the reaction Al(CH3CH(CH2)CH3)(Me-amd)* → Al(CH3CH(CH2)CH3)* + Me-amd* on Al-terminated θ-CuAl2(001), Me-amd: N,N'-dimethylacetamidinate by rev-vdW-DF2 (remark: this method puts whole depositions too far uphill) → reaction energy (each species adsorbed separately) 0.23 eV
the reaction MoCp(CO)2(NO)* → MoCp(CO)(NO)* + CO* on Mo(110) precovered with 11.4 O per nm², 1.75 nm² cell by harmonic transition-state theory on optB88-vdW//rev-vdW-DF2 (remark: the same calculation in rev-vdW-DF2 missed its lab check on clean surfaces' barriers; the layer has a lower arrangement that the search missed; the barrier may be too high, as the path starts above the reactants' lowest state; the layer rearranges into a higher form than its reference, and a lower one may exist) → log10 of the reaction probability per collision from the gas (300 °C, if the layer doesn't block it) 0.0
a-MgAl2O4, reaction Al-O + H2O → Al-OH + H-O of one molecule with one Al-O bond, single typical site: bond length 1.78 Å, Al under attack with 4 O neighbors, departing O with 3 Al neighbors and angles to the bond of 112° and 117° by PBE0-D3(BJ) on r²SCAN+rVV10 geometries (remark: not checked against measurements; a learned potential made the glass; other bonds change too; the search is unsure in glasses with a metal) → energy of the molecule beside the bond before it reacts (relative to the free gas and the empty glass) 0.11 eV
gas-phase reaction vtms → Si(CH2)(CH3)2 + C2H4, vtms: vinyltrimethylsilane, SiC5H12 by transition-state theory on CCSD(T)//PBE0-D3(BJ) with Lindemann falloff (remark: the same calculation in ωB97M-V missed its lab check on main-group rates) → log10 of the rate constant in s⁻¹ (300 °C, in 100 Pa of N2) -19.5
α-Si3N4 [P31c], Cr on Si's site, on the 6c site with 4 N neighbours at a mean 1.74 Å, with the pure elements as reservoirs by hybrid DFT (HSE06) (remark: a lower state may be missing; a hybrid suits this metal reservoir poorly; not checked against measurements) → formation energy with Fermi level at valence band top (charge -2) 10.22 eV
α-cristobalite SiO2 (101) with silanol number α_OH = 4.9 nm⁻² (single silanols), Zr atom (in C4H13N2OZr; bonded to 2 N and O, and to 2 O of the surface) of the adsorbed product of the step O-Zr(NMe2)3* + H2O → O-Zr(NMe2)2(OH)* + HNMe2 (earlier: Zr(NMe2)4 binds at O-H and loses NMe2 as HNMe2), areal coverage of 0.61 per square nanometer by PBEsol ΔSCF on r²SCAN+rVV10 geometries (remark: not checked against measurements; the product may have lower forms; less sure for a transition metal in a compound) → core-level Zr 3d5/2 binding-energy shift (relative to Zr bonded to 4 N in gaseous Zr(NMe2)4) 1.79 eV
CoCl2(10-14), reaction Co* + 2 Cl* + H2(g) → Co vacancy + CoHCl(g) + HCl(g) at a top Co atom (originally bonded to 5 Cl), 1.49 nm² surface cell by rev-vdW-DF2//r²SCAN+rVV10 (remark: r2SCAN+rVV10 missed its lab check on which materials etch; a structure isn't fully relaxed; its electronic state is in doubt) → overall reaction energy per atom removed 3.82 eV
a-In–Ga–Zn–O with cation ratio In:Ga:Zn = 1:1:4, O atom (bonded to 4 Zn; 2.91 Å from the defect) at an O vacancy holding one H (charge -1; as H on metal; the missing O was bonded to 2 Ga and 1 Zn; nearest metals Ga at 1.8 Å, Zn at 1.9 Å, Ga at 2.7 Å, Ga at 3.1 Å and Ga at 3.4 Å) by LAK on r²SCAN geometries (remark: such values missed their lab check; a learned potential made the glass; it may ionize in a larger cell; metals trap two of the electrons, and in HSE06 such forms are almost never as stable as charge +1) → quadrupole coupling C_Q of ¹⁷O -2.15 MHz
monoclinic ZrO2 [P21/c], La on Zr's site, charge +2, spin 3/2, about C1 symmetry, nucleus: Zr with 7 O at 2.03 to 2.33 Å, 5.72 Å from the atom with the most spin by PBEsol on HSE06 geometries (remark: a lower, rearranged state exists; the isotropic part lacks core polarization) → axial ⁹¹Zr hyperfine coupling b (A∥ = a + 2b) -1.53 MHz
a Si dangling bond (backed by three C) with added H near the interface of SiO2 on the polar faces of 4H-SiC (model 2), 0.8 Å into the 4H-SiC from interface 1, the Si face, (0001), of 4H-SiC against SiO2 by HISS (remark: one site in one model; shallow levels aren't counted; a lower structure may be missing) → stable charge across the gap of 4H-SiC 0.00 e
gas-phase reaction Sr(EtCp)2 → Sr(EtCp) + EtCp by CCSD(T)//PBE0-D3(BJ) (remark: not checked against measurements) → bond dissociation enthalpy at 298 K 377.2 kJ/mol
theta-Al2O3 [C2/m], aluminum–oxygen divacancy (V_Al–V_O), charge -2, spin 1/2, on the Al site with 4 O at a mean 1.77 Å and the O site with 3 Al at a mean 1.83 Å, about Cs symmetry, nucleus: O with 4 Al at 1.81 to 2.02 Å, 1.99 Å from the atom with the most spin by hybrid DFT (HSE06) → isotropic ¹⁷O hyperfine coupling a -92.0 MHz, axial ¹⁷O hyperfine coupling b (A∥ = a + 2b) -7.97 MHz, quadrupole coupling eQVzz/h of ¹⁷O -1.32 MHz, field-gradient asymmetry η 0.21, net spin on the atom (in its Voronoi cell) 0.067 electrons, net s spin on the atom (in its PAW sphere) 0.010 electrons
c-Si, complex formed by bismuth at a substitutional site and a native silicon interstitial (Bi_Si–Si_i), net charge -1 e by DFT (r2SCAN) (remark: such values missed their lab check; one k-point can split like atoms by about 0.3 eV; the frozen core may make Si's shifts 10 to 20% too large) → initial-state Si 2p binding-energy shift from the perfect crystal (one atom 1.8 Å from the defect's centre) -0.54 eV, initial-state Si 2p binding-energy shift from the perfect crystal (one atom 2.2 Å from the defect's centre, the lower in value of 2 sorts there) -0.55 eV, initial-state Si 2p binding-energy shift from the perfect crystal (one atom 2.2 Å from the defect's centre, the higher in value of 2 sorts there) -0.34 eV, initial-state Si 2p binding-energy shift from the perfect crystal (mean over 2 atoms 2.9 Å from the defect's centre) -0.01 eV, initial-state Si 2p binding-energy shift from the perfect crystal (mean over 2 atoms 3.3 Å from the defect's centre) -0.30 eV, initial-state Si 2p binding-energy shift from the perfect crystal (one atom 3.7 Å from the defect's centre) -0.39 eV
atomic S adsorbed on bare CoSi2(111), ending in a Si-Co-Si trilayer, surface concentration 0.91E14 cm-2 by vdW-DF2 (remark: not checked against measurements; a bond of the surface opens) → adsorption energy (negative if bound) -3.47 eV
clean monoclinic HfO2(-111) surface, N atom (in C4H12NSi; bonded to 2 C and Si, and to Hf of the surface) of reacted SiMe2(NMe2)2 (split into C4H12NSi (on Hf and O) and C2H6N (on Hf)), areal coverage of 0.76 per square nanometer by HSE06 ΔSCF on r²SCAN+rVV10 geometries (remark: not checked against measurements; other products may be lower) → core-level N 1s binding-energy shift (relative to N bonded to 2 C and Si in gaseous SiMe2(NMe2)2) 1.01 eV
dissociative electron attachment to gas-phase HOCH2CH2OH forming OH⁻ and CH2CH2OH, parent molecule: ethylene glycol by CCSD(T)//ωB97X-D3(BJ) (remark: not checked against measurements) → thermochemical threshold energy at 0 K 2.26 eV
cubic In2O3, complex formed by a nitrogen-for-oxygen substitution and a nitrogen-for-oxygen substitution (N_O–N_O), lowest-energy configuration for each charge state by DFT (r2SCAN) (remark: the supercell may bias an open shell's anisotropy; not checked against measurements) → lowest principal value of the elastic dipole (positive if it expands the crystal) (charge +1, Fermi level at the valence band top) -1.3 eV, middle principal value of the elastic dipole (positive if it expands the crystal) (charge +1, Fermi level at the valence band top) 5.4 eV, highest principal value of the elastic dipole (positive if it expands the crystal) (charge +1, Fermi level at the valence band top) 9.1 eV
polar orthorhombic (Pca21) HfO2 with Pr on 12.5% of the cation sites and compensating vacancies on 3.12% of the O sites, stress-free, one quasi-random Hf28Pr4O62 cell, single domain, axis 1 the long one and 3 along the polarization as counted from fluorite by DFT-LDA (remark: not checked against measurements; the polar phase is strongly distorted) → piezoelectric constant d33 -0.8 pm/V, piezoelectric constant d31 1.0 pm/V, piezoelectric constant d32 -1.1 pm/V, piezoelectric constant d15 4.6 pm/V, piezoelectric constant d24 9.2 pm/V, piezoelectric constant d33,f of a clamped film (along c) -0.90 pm/V
wurtzite GaN with Sc on 16.7% of the cation sites, (0001) film at -1% biaxial strain, one quasi-random Ga40Sc8N48 cell by DFT (r2SCAN) (remark: the same calculation in r2SCAN+rVV10 missed its lab check) → optical permittivity perpendicular to c 5.52, optical permittivity along c 5.73
SiO2 on Si(001) (model 2), added O atom (bonded to 1 H at 0.96 Å and 1 Si at 1.65 Å with an angle of 114°; 0.3 Å into the amorphous SiO2 from the interface) at a regular Si-Si bond with added H and OH (charge 0; 0.6 Å into the Si from the interface) in a stack by hybrid DFT (HSE06) (remark: one small model of the interface) → intrinsic-atomic-orbital (IAO) charge of O (ground state) -0.85 e
bare Cu(111) versus β-Si3N4(0001) with 6.0 OH and 6.0 NH per nm², initial uptake of HfCl4 with no inhibitor, precursor at 10 Pa by transition-state theory on rev-vdW-DF2//r²SCAN+rVV10 (no better than guessing on published processes) (remark: this method missed its lab check on sticking probabilities; first steps on ideal surfaces, not a film's selectivity; the limits are for a further step that takes 1 s or no time; the slab has a lower form; this approach missed its lab check on selectivity; uptake on hydroxylated Si3N4 may be too low) → lower limit of log10 of the uptake rate on Cu(111) over that on hydroxylated Si3N4 (150 °C) -8.8, lower limit of log10 of the uptake rate on Cu(111) over that on hydroxylated Si3N4 (250 °C) -1.8, lower limit of log10 of the uptake rate on Cu(111) over that on hydroxylated Si3N4 (350 °C) -3.3, upper limit of log10 of the uptake rate on Cu(111) over that on hydroxylated Si3N4 (150 °C) 9.2, upper limit of log10 of the uptake rate on Cu(111) over that on hydroxylated Si3N4 (250 °C) 8.4, upper limit of log10 of the uptake rate on Cu(111) over that on hydroxylated Si3N4 (350 °C) 7.7
rock salt GaN whose anion sites are 12.5% O and whose cation sites are 4.17% vacant, the vacancies compensating the O, relaxed lattice, Ga46N42O6 simulation cell by r²SCAN+rVV10 → effective coordination number of Ga 5.7, mean bond length of Ga 2.083 Å, effective coordination number of N 5.6, mean bond length of N 2.081 Å, effective coordination number of O 4.9, mean bond length of O 2.099 Å
amorphous In-Ga oxide (In:Ga = 1:1), O atom (bonded to 3 Ga; 2.70 Å from the defect) at an O vacancy holding two H (charge 0; as two H on metals; the missing O was bonded to 1 In and 2 Ga; nearest metals Ga at 1.9 Å, Ga at 2.0 Å, In at 2.2 Å, In at 3.2 Å and Ga at 3.2 Å) by LAK on r²SCAN geometries (remark: such values missed their lab check; a learned potential made the glass) → quadrupole coupling C_Q of ¹⁷O 5.69 MHz
gas-phase reaction AlH2(iPr) → AlH3 + propene by ωB97M(2)//PBE0-D3(BJ) (remark: not checked against measurements) → reaction enthalpy at 298 K 98.7 kJ/mol